First-principles data

FeB-type hafnium monosilicide (Pnma) by PET-OMAD-S (machine-learned potential) → formation energy -0.90 eV atom⁻¹; vs experimental value: formation enthalpy -142 kJ/mol, or -0.737 eV/atom (298 K)
strontium indate (SrIn2O4) (P21/m) by LDA (remark: doubtful: it includes the strain energy of another functional's geometry) → formation energy -2.26 eV atom⁻¹